Calculated properties

- β-Si3N4(0001) with 6.0 NH2 and 6.0 NH per nm², etch step (*N)2(*NH)Hf(NH2) + HF(g) → (*N)2(*NH)HfF + NH3(g) (HF replacing NH2; Hf in place of the reacting Si atom; the site also has a dative bond to *NH), 1.50 nm² cell: r2SCAN+rVV10 (remark: not checked against measurements; a proton is already shared or passed in the adsorbed state) adsorption energy before reaction (negative if bound) -1.13 eV
- m-ZrO₂, Ni on the Zr site, charge -1, spin 1/2, about C1 symmetry, nucleus: Ni with 6 O at 1.86 to 2.19 Å, part of the defect and with the most spin: r2SCAN on HSE06 geometries (remark: transition-metal guests' couplings missed their lab check; much of the isotropic part may be the PAW potential's error; the orbital term is left out, and may be large) isotropic ⁶¹Ni hyperfine coupling a 31.8 MHz
- gaseous Si(OH)(OtBu), name: (tert-butoxo)(hydroxo)silicon: binary-encounter-Bethe (BEB) theory on G0W0 levels//ωB97X-D3(BJ) (remark: this method missed its lab check) peak total electron-impact ionization cross section 18.4 Å²
- hydroxylated monoclinic HfO₂(1̄11) with terminal and bridging OH densities of 2.3 and 2.3 nm⁻² respectively, band of the antisymmetric Hf-O stretch of O bonded to three Hf and Mo (mixed with the antisymmetric Mo-F stretch of F bonded to Hf and Mo; the lower in wavenumber of 2 such; one mode per cell) at the reacting site after the step O-H* + MoF6 → O-MoF5* + HF, 1.3 nm² surface cell: PBEsol (remark: not checked against measurements; other bonds also changed, which the equation doesn't show; the product may have lower forms; less sure, as it couples to atoms that were held) infrared intensity (per cell, field normal to the surface) 0.6 km/mol
- amorphous InGaZnO_x (In/Ga/Zn molar ratio 1/1/2), In atom (bonded to 5 O; 2.82 Å from the defect) at two interstitial H from a split H2 (charge 0; as one H on metal and a hydroxyl; the metals nearest to either H are Zn at 1.6 Å, Zn at 2.5 Å, In at 2.6 Å, In at 2.6 Å and In at 2.8 Å): r2SCAN (remark: not checked against measurements; a learned potential made the glass; with the core hole its sign may differ) initial-state In 1s binding-energy shift (relative to its element's mean in the defect-free film) -0.17 eV, initial-state In 1s binding-energy shift (relative to the same atom without the defect) 0.05 eV
- h-BN [P63/mmc], C on B's site next to interstitial H, at the measured lattice, charge +1, spin 1/2, about C3v symmetry, nucleus: N with 3 B at 1.47 Å, 1.79 Å from the atom with the most spin: HSE06 (remark: this charge is never the stable one) net p spin on the atom (in its PAW sphere) 0.075 electrons
- TiBr₄(ads) → TiBr₃(ads) + Br(ads) on Al₃Ti(110) (Al termination, H precoverage 17.1 nm⁻²), supercell area of 1.4 nm²: r2SCAN+rVV10//rev-vdW-DF2 (remark: the same calculation in rev-vdW-DF2 missed its lab check on clean surfaces' barriers; the layer rearranges into a higher form than its reference, and a lower one may exist; the search may have missed a lower arrangement of the layer) activation barrier from the adsorbed reactant 0.79 eV
- cubic InP [F4̄3m], pair made of C on the P site and a P antisite on the In site, charge -1, C3v symmetry, atom: the defect's C, with 1 P and 3 In as neighbours: r2SCAN single-atom (Einstein) wavenumber (stiffest axis, with all other atoms held) 684 cm-1, single-atom (Einstein) wavenumber (middle axis, with all other atoms held) 392 cm-1, single-atom (Einstein) wavenumber (softest axis, with all other atoms held) 392 cm-1
- rutile MgF₂ [P4₂/mnm], interstitial W: r2SCAN with HSE06 band edges (remark: a lower state may be missing; an unsure finite-size correction; a charge may not be stable) zero phonon line (hole capture at charge +2) 5.82 eV, relaxation energy (hole capture at charge +2) 3.06 eV, mean phonon energy (hole capture at charge +2) 47 meV, classical barrier to nonradiative capture (hole capture at charge +2) 0.62 eV, emission width at 300 K (hole capture at charge +2) 1.05 eV
- the reaction Ta(CH3)3Cl2(g) + H2(g) + NH3(g) → TaN(s) + 3 CH4(g) + 2 HCl(g): optB88-vdW//rev-vdW-DF2 (remark: this method missed its lab check, putting depositions too far uphill) electronic reaction energy -2.50 eV, reaction free energy with each gas at 1 bar (200 °C) -3.40 eV, reaction free energy with each gas at 1 bar (300 °C) -3.57 eV, reaction free energy with each gas at 1 bar (400 °C) -3.74 eV
- Sb-site-doped InSb (F-43m) with 9.0×10²⁰ Te atoms per cm³ (6.25% of that sublattice), ordered array of charge-neutral dopants, undoped lattice constants from r2SCAN+rVV10: r2SCAN (remark: not checked against measurements; rough, as the carriers share unlike valleys) mean linear lattice strain if the cell were freed 0.411 %, linear lattice strain per dopant density 4.56 Å³, calculated change in the band gap from the dopants' lattice strain alone -0.075 eV
- gaseous S(OH), name: hydroxosulfur: binary-encounter-Bethe (BEB) theory on Hartree-Fock orbitals with an ωB97M-V threshold (remark: this method missed its lab check) peak total electron-impact ionization cross section 5.11 Å²
- orthorhombic Mo₂C [Pbcn], bound N–vacancy pair, with the vacancy on the C site,, N adjacent to 6 Mo: RPBE on rescaled r2SCAN geometries (remark: not checked against measurements; the lowest interstitial has a host atom off its site, which may take a high barrier to reach; in the undisturbed crystal it would dissolve less, bind to vacancies more strongly and perhaps move faster) binding energy of interstitial N to the vacancy (positive if they attract, without zero-point energy) 1.99 eV, binding energy of interstitial N to the vacancy (positive if they attract, with zero-point energy from r2SCAN) 1.99 eV
- alpha-Al2O3 [R-3c], C on O's site next to Ga on Al's site, charge 0, C1 symmetry, atom: the defect's C, with 1 Ga and 3 Al as neighbours: r2SCAN on-site force constant (stiffest axis, with all other atoms held) 31.5 eV/Å², on-site force constant (middle axis, with all other atoms held) 16.2 eV/Å², on-site force constant (softest axis, with all other atoms held) 6.68 eV/Å²
- gaseous GaMe(OH2), name: aqua(methyl)gallium: binary-encounter-Bethe (BEB) theory on G0W0 levels//ωB97X-D3(BJ) (remark: not checked against measurements) total electron-impact ionization cross section at 50 eV 9.55 Å², total electron-impact ionization cross section at 70 eV 9.96 Å², total electron-impact ionization cross section at 100 eV 9.65 Å², total electron-impact ionization cross section at 200 eV 7.81 Å², total electron-impact ionization cross section at 500 eV 4.82 Å², total electron-impact ionization cross section at 1000 eV 3.03 Å²
- hexagonal SiC [P6₃mc], recoil event initiated on the carbon sublattice, 4H phase, one MD run in a 192-atom cell at 0 K, primary knock-on atom at one of the nonequivalent lattice sites with 4 silicon neighbours, launched with 97.2 eV roughly 3° from [0001̄] and 3° from head-on with a bonded atom, its line of flight missing the silicon atom 1.9 Å ahead by 0.1 Å: HSE06 on r2SCAN geometries (remark: not checked against measurements; run without spin, though a magnetic state lies lower) energy stored in the relaxed damage 17.89 eV
- monoclinic InGaZnO₄ [P2/m], pair made of Sn on the In site and a Zn antisite on the Ga site, cation-ordered model, 6-fold O-coordinated In site, mean neighbour distance 2.19 Å, spin moment 1 μB at charge +1 and 0 μB at charge 0: HSE06 (remark: such values missed their lab check) effective phonon energy (charge +1, along the +1/0 configuration coordinate) 26 meV, relaxation energy (charge 0, from the geometry of charge +1) 1.08 eV, Huang Rhys factor (charge 0, from the geometry of charge +1) 29, effective phonon energy (charge 0, along the +1/0 configuration coordinate) 32 meV, emission width at 0 K (electron capture at charge +1) 0.50 eV
- first transition state in the aqueous cleavage of the Si-Si bond of SiH(SiH3)(OH)-SiH3 (a cluster model of silicon) by F⁻ with NH4⁺, 3 further explicit waters, etchant at 1 mol/L, its parts already together, associative path; at this point: Si-F forms: B3LYP-D4/C-PCM Si-Si distance (bond to the leaving group) 2.349 Å, magnitude of the imaginary frequency 58 cm-1, Si-F distance (forming bond) 2.097 Å, angle between the forming bond and the bond to the leaving group 81 degrees
- amorphous InGaZnO_x (In/Ga/Zn molar ratio 5/1/3), O atom (bonded to 2 In, 1 Ga and 1 Zn; to 3 In and 1 Zn without the defect; 1.91 Å from the defect) at an O vacancy (charge +2; the missing O was bonded to 1 In, 1 Ga and 1 Zn; nearest metals Ga at 1.8 Å, Zn at 2.1 Å, In at 2.4 Å, Zn at 3.3 Å and In at 3.4 Å): HSE06 on r2SCAN geometries (remark: such values missed their lab check; a learned potential made the glass) quadrupole coupling C_Q of ¹⁷O 2.46 MHz
- amorphous ternary oxide containing gallium and zinc in a mole ratio of 5 to 1, Ga atom (neighbours O at 1.79, 1.79, 1.88 and 1.95 Å; nearest metal Ga at 2.62 Å; 2.44 Å from the defect) at an O vacancy (charge +2; the missing O was bonded to 2 Ga and 1 Zn; nearest metals Zn at 2.1 Å, Ga at 2.4 Å, Ga at 2.6 Å, Ga at 2.9 Å and Ga at 3.2 Å): r2SCAN (remark: not checked against measurements; a learned potential made the glass; without the cell's charged background, about 0.2 eV higher per unit of positive charge; with the core hole its sign may differ) initial-state Ga 1s binding-energy shift (relative to its element's mean in the defect-free film) 0.58 eV, initial-state Ga 1s binding-energy shift (relative to the same atom without the defect) 0.71 eV
- densified non-crystalline SiO₂, reaction Si-O + NH3 → Si-NH2 + H-O of one molecule with one Si-O bond, a single typical 1.62 Å bond between the attacked Si (bound to 4 O) and the leaving O (bound to 2 Si, bond angle 137°): rev-vdW-DF2 on r2SCAN+rVV10 geometries (remark: the same calculation in r2SCAN+rVV10 missed its lab check on reaction energies; the glass is a bond-switching model; other bonds change too; the attacked bond doesn't fully break) reaction energy (from the free gas and the empty glass, negative if favourable) 1.38 eV
- otherwise H-saturated Si(110) surface, band of the symmetric C-H stretch of CH3 bonded to Si (one mode per cell) at the reacting site after the step SiH3CH3(g) → SiH2CH3* + H* (at two bonded surface atoms (bare Ge and bare Ge)), 1.3 nm² surface cell: rev-vdW-DF2 (remark: the product may have lower forms) mean length of the stretching bonds 1.102 Å
- HfO₂ in the tetragonal P42/nmc phase with 3.12% anion-site C substitution and compensating vacancies on 3.12% of the O sites, σ = 0, Hf₃₂C₂O₆₀ supercell: LDA (remark: the same calculation in r2SCAN+rVV10 missed its lab check; the tetragonal cell is distorted, and is tetragonal only on average) mean static permittivity (at fixed strain) 55.4, lowest principal static permittivity (at fixed strain) 22.9, middle principal static permittivity (at fixed strain) 42.5, highest principal static permittivity (at fixed strain) 100.9
- amorphous InGaZnO_x (In/Ga/Zn molar ratio 3/2/1), O atom (neighbours Ga at 1.86 Å (which has 4 O), In at 2.24 Å (5 O), In at 2.26 Å (7 O), In at 2.32 Å (5 O)), no defects, quench #6: HSE06 ΔSCF on r2SCAN geometries (remark: not checked against measurements; a learned potential made the glass) core-level O 1s binding-energy shift (relative to its element's mean in the defect-free film) -0.01 eV
- uncovered (0001) face of ruthenium, surface Ru atom (bonded to 9 Ru, and to 2 C of the adsorbate; level with the adsorbate-free surface's top heavy atom) beside intact adsorbed HfCp2Me2, θ = 0.99 nm⁻²: r2SCAN ΔSCF on r2SCAN+rVV10 geometries (remark: its lab check passed, but had no case like this; partly dissociated, with a bond stretched by over 18%) core-level Ru 3d5/2 binding energy (from the Fermi level, calibrated to one measured line) 279.76 eV, core-level Ru 3d5/2 binding-energy shift (relative to the substrate's own line) -0.23 eV, initial-state part of the Ru 3d5/2 shift (relative to the substrate's own line) -0.18 eV, final-state (screening) part of the Ru 3d5/2 shift (relative to the substrate's own line) -0.05 eV
- free-standing Janus WSSe ML (2H) containing Cr at one W site: rev-vdW-DF2 (remark: such values missed their lab check) transition level above valence band (-1/-2) 2.67 eV, transition level below conduction band (-1/-2) -0.92 eV, transition level relative to the vacuum level (-1/-2) -2.97 eV
- AlH(CH₃)₂* → Al(CH₃)₂* + H* on Al/Co-terminated CoAl(110) with 6.6 preadsorbed CO per nm², supercell area of 0.91 nm²: harmonic transition-state theory on rev-vdW-DF2 (remark: this method missed its lab check on clean surfaces' barriers; only an estimate, as no saddle converged) log10 of the forward rate constant in s⁻¹ (200 °C) 10.8, log10 of the forward rate constant in s⁻¹ (300 °C) 11.1, log10 of the forward rate constant in s⁻¹ (400 °C) 11.3, log10 of the backward rate constant in s⁻¹ (300 °C, per site at unit coverages) 8.3, log10 of the reaction probability per collision from the gas (300 °C, if the layer doesn't block it) 0.0
- SiO2 on Si0.75Ge0.25(001) strained to Si, Si dangling bond (backed by two Si and one Ge, a centre of the Pb family) (charge -1; 0.7 Å into the Si0.75Ge0.25 from the interface; nearest its centre are Si at 0.0 Å, Si at 2.3 Å and Si at 2.3 Å) in a stack: PBEsol on HSE06 geometries (remark: atoms' shifts narrowly missed their lab check; one small model of the interface; the alloy is an ordered stand-in) initial-state Si 2p binding-energy shift caused by the defect (one atom 4.2 Å from the defect's centre, the higher in value of 2 sorts there) -0.28 eV
- uncovered (111) face of platinum, O atom (in CO; bonded to C) of the adsorbed product of the step CCTBA → CO* + C11H10Co2O5* (CCTBA dissociates at its Co-C bond), θ = 0.94 nm⁻²: r2SCAN on r2SCAN+rVV10 geometries (remark: the program warned about the relaxation's electronic state; the product may have lower forms) Bader charge of O (ground state) -1.07 e, Bader charge of O (with the core hole, counting its charge) -0.70 e, adsorbate's gain of Bader electrons with the core hole (which overstates the charge transfer) 0.93
- hexagonal Ti₂AlC [P6₃/mmc], added Nb atom, on a Ti site, having kicked out the Ti atom: r2SCAN magnetic moment of Nb 0 μB, relaxation volume 13.4 Å³, shortest Nb-C distance 2.16 Å
- fourth transition state in the aqueous oxidation of the Cd-Se bond of Cd(OH)(H2O)2-SeH (a cluster model of CdSe) by Br2, 3 further explicit waters, etchant at 1 mol/L, multistep oxidation; at this point: Cd-Br forms: ωB97M-V/SMD//B3LYP-D4 Cd-Se Wiberg bond order (bond to the leaving group) 0.20, intrinsic atomic orbital charge on the central Cd 1.52 e, intrinsic atomic orbital charge on the leaving Se 0.13 e, Cd-Br Wiberg bond order (forming bond) 0.04
- wurtzite AlN [P6₃mc], Sb on the N site, charge +2, spin 1, about Cs symmetry, nucleus: Sb with 4 Al at 2.44 to 2.56 Å, part of the defect and with the most spin: PBEsol on HSE06 geometries (remark: the isotropic part lacks core polarization; in a test radical the isotropic part was over 25% off the all-electron value) isotropic ¹²¹Sb hyperfine coupling a 156 MHz, axial ¹²¹Sb hyperfine coupling b (A∥ = a + 2b) -210 MHz